Computed values

Au2TeS (Pmn21) by r²SCAN+D4 → total magnetic moment per atom 0.00 μB/atom